InP (F-43m) with Hf replacing 3.12% of the In atoms (6.1×10²⁰ cm⁻³), periodic impurity array (q = 0), undoped r2SCAN+rVV10 latt. params., w/o SOC
functional: LAK on r2SCAN geometries
remark: not checked against measurements; dopant states pin the Fermi level, so the carrier count is an estimate
centroid of the lowest majority-spin Hf d-derived conduction-band level above the VBM: 1.97 eV
lower edge of the lowest majority-spin Hf d band in the conduction band relative to the VBM: 1.88 eV
top of the lowest Hf d level for majority spin inside the conduction band, VBM-referenced: 2.07 eV
electron occupancy of the lowest spin-up (majority) Hf d level in the conduction band: 46 %
Hf contribution to the lowest Hf d level in the conduction band, majority-spin channel: 57 %